Calculated properties

1. Cu(iPr-amd) adsorbed on Al/Cu-terminated θ-CuAl2(101), iPr-amd: N,N'-diisopropylacetamidinate: detailed balance with unit sticking on optB88-vdW//rev-vdW-DF2 (remark: the same calculation in rev-vdW-DF2 missed its lab check on binding energies) desorption rate constant at 200 °C, log10(k/s⁻¹) -27.0, desorption rate constant at 300 °C, log10(k/s⁻¹) -18.8, desorption rate constant at 400 °C, log10(k/s⁻¹) -13.1
2. Al(N(CH3)2)3 adsorbed on a (10-11)-oriented, aluminum-terminated Ni2Al3 substrate: detailed balance with unit sticking on rev-vdW-DF2 (remark: this method missed its lab check on binding energies) desorption rate constant at 200 °C, log10(k/s⁻¹) -13.7, desorption rate constant at 300 °C, log10(k/s⁻¹) -8.0, desorption rate constant at 400 °C, log10(k/s⁻¹) -4.0
3. Al-terminated D0₂₃-ZrAl3(110) with adsorbed Al(N(CH3)2)I2: detailed balance with unit sticking on r2SCAN+rVV10//rev-vdW-DF2 (remark: the same calculation in rev-vdW-DF2 missed its lab check on binding energies; some starts fell apart, so it may be short-lived) desorption rate constant at 200 °C, log10(k/s⁻¹) -12.1, desorption rate constant at 300 °C, log10(k/s⁻¹) -6.8, desorption rate constant at 400 °C, log10(k/s⁻¹) -3.1
4. Al(C2H5)2(acac) on Al-terminated NiAl(100), acac: acetylacetonate: detailed balance with unit sticking on optB88-vdW//rev-vdW-DF2 (remark: the same calculation in rev-vdW-DF2 missed its lab check on binding energies) desorption rate constant at 200 °C, log10(k/s⁻¹) -15.2, desorption rate constant at 300 °C, log10(k/s⁻¹) -9.0, desorption rate constant at 400 °C, log10(k/s⁻¹) -4.7